DFT results

Calculations on ZrAu3 (Pmmn) (with the a axis shorter than b) with r2SCAN + Boltzmann transport (remark: this method missed its lab check) yield an a-axis electron mean free path at 295 K, ρλ/ρ<sub>ph</sub> of 5.31 nm, an electron mean free path in the b direction at 295 K, as the ρλ product over the electron-phonon resistivity of 4.64 nm, a λ<sub>c</sub> at 295 K, electron mean free path from (ρλ)_c/ρ<sub>ph</sub>,c of 4.70 nm, an electron mean free path along [100], weighted by contribution to the current, at 295 K of 5.68 nm, a current-weighted average electronic mean free path in the b direction at 295 K of 5.28 nm and a current-weighted electron mean free path along the c axis at 295 K of 5.16 nm.

Calculations on the reaction SiHCl3* → SiCl3* + H* on Co/Si-terminated CoSi2(110) with rev-vdW-DF2 (remark: not checked against measurements) yield a reaction energy at infinite separation of the adsorbed species of -0.87 eV.

With RPBE on r2SCAN+rVV10 geometries, we obtain for a wurtzite-phase Al<sub>0.67</sub>Sc<sub>0.33</sub>N(0001) layer between two molybdenum (110) contacts held at the same potential (8 cation monolayers, alloy ordered with zigzag chains of the minor cation, misfit taken up by straining the bcc Mo, atomically abrupt interfaces, no domain walls) (remark: not checked against measurements) an out-of-plane electric field in the film (negative when opposite to the polarization) of 2.0 MV/cm.

Calculations on the reaction SiH4(g) → SiH3* + H* (dissociative adsorption) at two neighbouring top atoms (bare Si and bare Si) on otherwise H-covered Si(111) (1.15 nm² cell) with RPBE//r2SCAN+rVV10 (remark: r2SCAN+rVV10 missed its lab check on barriers) yield an E<sub>a</sub> from the adsorbed state of 0.08 eV, an apparent barrier referenced to separated reactants of 0.19 eV, a reverse activation energy of 2.24 eV and an overall energy barrier (largest rise from any state to a later one) of 0.19 eV.

Calculations on Ti(NH)F<sub>4</sub>/TiN(100) with mixed N/Ti termination with rev-vdW-DF2 yield a nitrogen–hydrogen bond length in the adsorbate of 1.02 Å.

With DD-PBE0 on HSE06 geometries, we obtain for N<sub>C</sub>–v<sub>Si</sub> in 4H-SiC (4H polytype, charge -2, spin 1/2, on the hexagonal site of C and the quasi-cubic site of Si, about C1 symmetry, nucleus: C with 3 Si at 1.83 to 1.84 Å, with the most spin) an isotropic HFCC for ¹³C of 108 MHz, an anisotropic ¹³C HFC A<sub>aniso</sub> (A∥ = A<sub>iso</sub> + 2A_aniso) of 56.8 MHz and a Voronoi spin population of the atom of 0.651 electrons.

Calculations on an O atom (bonded to 3 In and 1 Zn at 2.09 to 2.39 Å) in amorphous oxide with a metal composition of In:Ga:Zn = 2:1:3 (quenched, defect-free, sample ID 2) with HSE06 on r2SCAN geometries (remark: such values missed their lab check; a learned potential made the glass) yield a ¹⁷O quadrupole coupling C_Q (eQV_zz/h) of -3.70 MHz.

With B2GP-PLYP-D3(BJ)//ωB97X-D3(BJ), we obtain for the gas-phase dissociative electron attachment e⁻ + FeI3 → FeI2⁻ + I (remark: not checked against measurements) a thermodynamic threshold energy at 0 K of -1.24 eV.

Calculations on H<sub>2</sub>F<sub>3</sub>⁻-mediated Si–Si scission of SiH<sub>3</sub>-SiH<sub>3</sub> (a cluster representing silicon) in aqueous medium (3 added explicit waters, c(etchant) = 1 mol/L, associative path instead of the lowest path located) with DLPNO-CCSD(T)/CBS//B3LYP-D4 plus ωB97M-V/SMD solvation (remark: this method missed its lab check) yield a Gibbs free energy of activation ΔG‡ at 25 °C for the greatest climb from the reactants or any previously reached minimum of 112.9 kJ/mol.

Calculations on a Ga atom (bonded to 5 O; 2.41 Å from the defect) at interstitial H (charge +1; as a hydroxyl; nearest metals Zn at 2.3 Å, Ga at 2.4 Å, Zn at 2.4 Å, In at 2.6 Å and Zn at 2.7 Å) in amorphous InGaZnO4 (cooled at 3 K/ps) with r²SCAN (remark: not checked against measurements; a learned potential made the glass; without the cell's charged background, about 0.2 eV higher per unit of positive charge; with the core hole its sign may differ) yield an initial-state Ga 1s core-level shift (CLS) from the mean Ga binding energy in the defect-free film of -0.25 eV and a Ga 1s binding energy shift in the initial-state approximation, relative to the same atom without the defect of 0.13 eV.

With HSE06+rVV10 on r2SCAN+rVV10 geometries, we obtain for one Co atom on free-standing monolayer h-BN with a single B vacancy (remark: not checked against measurements; assumes that the spin changes freely; leaving the opening costs more) a penetration barrier through the sheet from the landing site of 0.95 eV.

Calculations on an O atom (bonded to 1 In, 2 Ga and 1 Zn; 3.68 Å from the defect) at an O vacancy holding one H (charge -1; as H on metal; the missing O was bonded to 2 In and 1 Zn; nearest metals In at 1.6 Å, In at 2.1 Å, In at 2.2 Å, Zn at 2.6 Å and Zn at 3.1 Å) in amorphous In-Ga-Zn oxide (In:Ga:Zn = 3:1:1) with HSE06 on r2SCAN geometries (remark: such values missed their lab check; a learned potential made the glass; it may ionize in a larger cell; metals trap two of the electrons, and in HSE06 such forms are almost never as stable as charge +1) yield a ¹⁷O quadrupole coupling C_Q (eQV_zz/h) of -2.52 MHz.